First-principles data

| formula | symmetry | system | functional | remark | result |
|---|---|---|---|---|---|
| amorphous InGaZnO4 with 6.9 OH per nm² | - | band of the Hf-Cl stretch of Cl bonded to Hf (mixed with the motion of the slab's own bonds; one mode per cell) at the reacting site before the step O-HfCl3* + H2O → O-HfCl2(OH)* + HCl (earlier: HfCl4 binds at O-H and loses Cl as HCl), 1.2 nm² cell | r2SCAN+rVV10 | such values missed their lab check in r2SCAN+rVV10; one small patch, and a learned potential made the glass; other bonds also changed, which the equation doesn't show; less sure, as it couples to atoms that were held | harmonic frequency 391 cm^-1; harmonic frequency ω of the deuterated analog (D for H) 391 cm^-1 |
| Si(100) 2×1 with both atoms of every dimer bearing one Cl | - | etch step Cl(g) → Cl (on its neighbour Si), with none of the surface's bonds parted (the first reaction of Cl• near the Si-Si back bond of (*O)(*Si)(*SiCl)SiCl; O inserted in one of its back bonds), 1.18 nm² cell | r2SCAN+rVV10 | its electronic state is in doubt; the etchant has already bound at the start; the saddle may be that of another motion | Si-Cl separation at the saddle point (bond formed in the reaction) 2.51 Å; lower bound on the magnitude of the transition-state imaginary frequency 145 cm^-1 |
| wurtzite aluminum nitride | - | Zn-for-Al substitution next to a Zr-for-Al substitution (Zn_Al–Zr_Al), charge +1, spin 1/2, about Cs symmetry, nucleus: Zr with 5 N at 2.03 to 2.93 Å, part of the defect, 4.98 Å from the atom with the most spin | DD-PBE0 on HSE06 geometries | the isotropic part lacks core polarization | ⁹¹Zr anisotropic hyperfine coupling constant b (A∥ = a + 2b) -1.23 MHz |
| amorphous GaZnO_x (Ga/Zn = 1/2) | - | Zn atom (bonded to 4 O at 1.87 to 2.14 Å), defect-free, quenched sample 7 | HSE06 on r2SCAN geometries | such values missed their lab check; a learned potential made the glass; the sign means little, as η is near 1 | zinc-67 quadrupolar coupling C_Q -24.9 MHz |
| HCOOH* → HCO* + OH* on ruthenium(10-15) with a preadsorbed chd layer of 1.2 molecules per nm² | - | 1.69 nm² cell, chd: 1,3-cyclohexadiene | harmonic transition-state theory on r2SCAN+rVV10//rev-vdW-DF2 | the same calculation in rev-vdW-DF2 missed its lab check on clean surfaces' barriers; any barrier to entering the layer is left out | log10(reaction probability per collision from the gas) at 300 °C, site blocking by the layer ignored 0.0 |
| TiO₂-terminated tetragonal SrTiO₃(001), initially bare, with 0.8 O per nm² each replaced by 2 F | - | 1.21 nm² cell | r2SCAN+rVV10 | from a provisional projection | avg. ICOHP (Sr–O back bonds, intact), before modification, surface Sr binding 1 added F -0.57 eV; final-state average ICOHP of the unbroken back bonds to O of surface Sr atoms having 1 added F neighbors -0.58 eV |
| trisilylamine adsorbed on fluorinated bixbyite In2O3(111), with 3.4 bridging F per nm² | - | coverage 0.56 per nm², intact | ωB97M-V//r2SCAN+rVV10 | not checked against measurements; at best metastable, as a reacted form is lower in r2SCAN+rVV10; a bond of the surface opens | energy of adsorption, negative when adsorption is favorable -1.23 eV |
| clean Cu(100) | - | ordered monolayer of the alcohol C10H5F17O (R-OH → RO* + ½ H2, R = 1H,1H,2H,2H-perfluorodecyl), 2.25 molecules per nm², 1 per cell | rev-vdW-DF2 | this kind of calculation missed its lab check; such tilts were far too large | chain tilt angle from the surface normal 59 deg |
| bare NiSi(010), in the setting Pnma, whose b is the shortest axis | - | surface Ni atom (bonded to 4 Si, and to C of the adsorbate; 0.1 Å above the adsorbate-free surface's top heavy atom) beside intact adsorbed CpH, coverage 0.89 per nm² | r2SCAN on r2SCAN+rVV10 geometries | the thin slab distorts; the surface is metastable, as it has a lower form | initial-state Bader charge of Ni (no core hole) -0.40 e; net Bader charge of the core-ionized nickel atom, core-hole charge included -0.01 e |
| am-HfO₂ with a surface OH concentration of 6.7 per nm² | - | surface O atom (bonded to 2 H and Hf; donating 2 H bonds to Cl; 0.2 Å above the adsorbate-free surface's top heavy atom) beside intact adsorbed WCl6, coverage 0.84 per nm² | r2SCAN ΔSCF on r2SCAN+rVV10 geometries | its lab check passed, but had no case like this; one small patch, and a learned potential made the glass; at best metastable, as a reacted form is lower; a bond of the surface opens | O 1s core-level binding energy (CLBE, from the surface's pre-adsorption vacuum level, aligned to one measured peak) 537.71 eV; ΔBE(O 1s) vs. the substrate peak 3.36 eV; initial-state component of the O 1s binding energy shift with respect to the substrate line 1.88 eV; final-state term of ΔE_B(O 1s) relative to the substrate peak 1.48 eV |
| β-Si₃N₄(0001) (NH₂: 6.0 nm⁻², NH: 6.0 nm⁻²) | - | band of the N-H stretch of hydrogen-bonded NH bonded to two B and Si (one mode per cell) at the reacting site after the step N-H* + B2H6 → N-B2H5* + H2, 1.5 nm² cell | rev-vdW-DF2 | the product may have lower forms | d_avg of the bonds involved in the stretching mode 1.044 Å |
| Ba-doped antipolar orthorhombic Pbca Hf₀.₅Zr₀.₅O₂ with 3.12% Ba on the cation sites and 1.56% charge-compensating O vacancies on the O sites | - | clamped to the polar phase's (001) plane at -1% biaxial strain, in its own lowest orientation, one quasi-random Zr16Hf15BaO63 cell | GGA-PBEsol | not checked against measurements | calculated bandgap energy (counting any defect levels) 3.90 eV |
| low quartz (silicon dioxide) | - | O vacancy next to H in an interstitial position (V_O–Hᵢ), net spin 0 μB at charge +1 and 1 μB at charge 0 | r²SCAN | one charge is never the lowest (negative U); one vibration describes it poorly; such barriers missed their lab check, and real ones can be far lower | classical barrier for hole capture at charge state 0 (configuration-coordinate diagram) 0.76 eV |
| MoO₂I₂* → MoOI₂* + O* on Mo(110) precovered with 10.7 H/nm² | - | 1.12 nm² cell | RPBE//rev-vdW-DF2 | - | TS energy vs. gas-phase reactant -2.06 eV; E_TS(covered) − E_TS(clean), both relative to the gas phase 1.58 eV |
| zincblende gallium(III) phosphide | F-43m | Pt-for-Ga substitution (Pt_Ga) | G0W0 from r2SCAN + r2SCAN relaxation energies | spin-orbit coupling matters here, and is left out; less sure for a partly filled d or f shell; not converged with the cell's size; not checked against measurements | (0/+) level relative to the valence band maximum 0.56 eV |
| missing O atom with N added, near the boundary of amorphous HfO₂ on amorphous In₃GaZn₂O₈ | - | 0.0 Å into the amorphous HfO2 from interface 2 | r²SCAN | one site in one model; one charge is only metastable; the glass itself may hold the carrier; a nearby site is lower; a lower state of another sort isn't counted; includes a wider rearrangement of the stack; the same calculation in HSE06 missed its lab check | trap energy E_T − E_V for the +5/+4 transition, with respect to the a-In₃GaZn₂O₈ valence band -0.14 eV |
| bare α-Al2O3(1-102) | - | etch step *OH + *OH → *O + H2O(g) (H2O forming from OH and a neighbouring OH; once the site has reacted with 2 HF), 1.22 nm² cell | r2SCAN+rVV10 | not checked against measurements; the initial surface may have a lower form | reaction energy ΔE with the products at infinite separation 4.11 eV |
| O-site N with added F close to the a-HfO₂/a-In₂O₃ interface | - | 0.6 Å into the amorphous In2O3 from interface 1 | HISS | one site in one model; shallow levels aren't counted; the defect moves or rebonds away from this site; a more oxidized form may be more stable; its depth differs with its charge | stable charge state at the VBM of amorphous In₂O₃ 4 e; equilibrium charge state at E_F = E_C in a-In₂O₃ -1 e |
| near-interface V_Ga at Al₂SiO₅/GaN(0001) | - | 1.5 Å into the GaN from interface 2, the N face, (000-1), of GaN against Al2SiO5, at a site bonded to 4 N | HISS | one site in one model; the same calculation in HSE06 missed its lab check | effective Hubbard correlation energy U of the defect at charge -1 0.65 eV |
| aluminum (Al) | Fm-3m | Ru dissolved | RPBE on r2SCAN geometries | the same calculation in r2SCAN missed its lab check on differences between solutes | activation energy for vacancy-mediated diffusion at equilibrium, referenced to the most stable site 2.40 eV |
| Rh(CH₂CHCH₂)₃ on the (211) surface of rhodium precovered with 7.3 CO species per nm² | - | 1.78 nm² cell | rev-vdW-DF2 | an adsorbed state may be short-lived | q_Bader(ads) 0.29 e; work function shift upon adsorption -0.74 eV; highest harmonic vibrational frequency of the adsorbate 3132 cm^-1 |
| Ni at the Rh(111)/TiN(001) coincidence interface | - | most stable site, one solute atom per 1.00 nm², matched at 16:11 surface cells, rotated by 4.3°, TiN strained by 2.4% and -0.8% | r²SCAN | an idealized interface, with no sites tried inside the TiN | smallest Ni-Rh spacing around the Ni solute 2.60 Å; Bader charge of the nickel solute 0.26 e; μ_Hirshfeld(Ni solute) 0.80 μ_B; V_Voronoi of the Ni solute 13.3 Å^3 |
| gas-phase dissociation CrO2(OH)(OtBu) → CrO2(OH) + OtBu | - | - | ωB97M-V//ωB97X-D3(BJ) | not checked against measurements; the double hybrid and the other functionals disagree | D_0 2.91 eV |
| hydroxylated w-ZnO(0001) with a bridging OH coverage of 5.6 nm⁻² | - | Al atom (bonded to 3 Cl, and to 2 O of the surface) of intact adsorbed AlCl3, coverage 0.92 per nm² | r2SCAN+rVV10 | the slab has an unscreened polarization field; partly dissociated, with a bond stretched by over 18%; at best metastable, as a reacted form is lower; a bond of the surface opens | minimum Al–Cl bond length 2.12 Å; maximum Al–Cl bond length 2.46 Å; adsorbate–surface Al–O bond length 1.80 Å; height above the topmost non-hydrogen atom of the adsorbate-free surface 1.5 Å |
| baddeleyite (zirconium dioxide) | - | Cl-for-O substitution next to a Mg-for-Zr substitution (Cl_O–Mg_Zr), charge 0, spin 1/2, on the O site with 3 Zr at a mean 2.09 Å, about C1 symmetry, nucleus: Mg with 5 O at 1.95 to 2.45 Å and 1 Cl at 2.34 Å, part of the defect, 2.33 Å from the atom with the most spin | PBEsol on HSE06 geometries | this charge is never the stable one | ²⁵Mg NQCC -7.01 MHz; local spin population from Voronoi analysis -0.001 electrons |
| fluorinated (110) surface of rutile GeO₂ bearing 5.6 terminal and 5.6 bridging F atoms per nm², following uptake of 7.5 HF molecules per nm² | - | 1.07 nm² cell | r2SCAN+rVV10 | a rebuilt layer, which a real surface needn't reach; sensitive to the slab's thickness | valence band maximum of the slab's upper half relative to vacuum -9.20 eV; lowest unoccupied state in the upper half of the slab, referenced to the vacuum level -6.38 eV |
| aqueous [Ag(C3H4N2)2]⁺ | - | linear, singlet, ligand bound by 2 ring N, protonated at ring N ×2; ligand, in any protonation state: pyrazole | ωB97M-V/SMD//B3LYP-D4 with no outer waters | - | IAO partial charge of Ag 0.67 e; mean intrinsic atomic orbital charge per pyrazole ligand 0.16 e; partial charge on the most positive H atom from intrinsic atomic orbital analysis 0.377 e |
| O vacancy in the vicinity of the a-InGaZn₄O₇/a-HfO₂ interface | - | 0.6 Å into the amorphous InGaZn4O7 from interface 1 | TASK | one site in one model; the glass itself may hold the carrier; the defect moves or rebonds away from this site; a lower state of another sort isn't counted; a lower structure may be missing; the same calculation in HSE06 missed its lab check | trap energy E_T − E_V for the +2/0 transition, with respect to the a-InGaZn₄O₇ valence band 2.10 eV |
| Ga₂O₃ in the amorphous phase | - | Ga atom (with a share of the trapped electrons; neighbours O at 1.89, 1.92 and 1.98 Å; nearest metal Ga at 2.50 Å; 4.75 Å from the defect) at interstitial H (charge -1; as a hydroxyl; nearest metals Ga at 2.4 Å, Ga at 2.4 Å, Ga at 2.9 Å, Ga at 3.3 Å and Ga at 3.4 Å) | r²SCAN | a learned potential made the glass; metals trap two of the electrons; includes a lasting rearrangement of the glass | number of s electrons gained within the atom's sphere on introducing the defect 0.17 |
| molybdenum disilicide (MoSi₂) | I4/mmm | vanadium-for-Si substitution, rich limits set by the pure elements or spontaneous vacancies, ignoring other compounds | RPBE on r2SCAN geometries | not checked against measurements; may not be converged with the cell's size | defect formation energy of dissolved V, Mo-rich chemical potentials, bulk V reference 1.10 eV; defect formation energy of dissolved V, Si-rich chemical potentials, bulk V reference 1.79 eV |
| Cl_O defect in a-In-Ga-Zn-O with a cation ratio of In:Ga:Zn = 5:1:6 | - | at an O site originally bonded to Zn at 1.91 Å, Zn at 1.93 Å, Zn at 1.94 Å, Zn at 1.98 Å | r²SCAN | a learned potential made the glass; not checked against measurements; one site in one model | Fermi level, counted upwards from the conduction band minimum, at which the ion takes two electrons and parts into a neutral O vacancy and a distant ion (charge +1) 0.73 eV |
| the reaction CCHCHO* → CCHCO* + H* on Pt(111) | - | - | harmonic transition-state theory on optB88-vdW//rev-vdW-DF2 | the same calculation in rev-vdW-DF2 missed its lab check on barriers | log₁₀ of the forward rate constant k_f (s⁻¹) at 200 °C 8.0; log₁₀ of the forward rate constant k_f (s⁻¹) at 300 °C 9.0; log₁₀ of the forward rate constant k_f (s⁻¹) at 400 °C 9.7; lg(k_rev/s⁻¹) at 300 °C, site-normalised, unit coverages 5.1 |